Calculated properties

We ran r2SCAN on a (10-10) slab of wurtzite zinc monoselenide (3.5-Å-thick slab) and found that its surface energy per unit area is 0.31 J/m². In the lab, ZnSe (F-43m) shows a surface energy of 0.6 J/m² ((110) face, fracture energy, fracture experiments).
We ran PW91 on a (10-10) slab of dialuminum trisulfide (R-3c, No. 167) (7.0-Å-thick slab) (remark: doubtful: it includes the strain energy of another functional's geometry) and found that its surface energy per unit area is 0.38 J/m².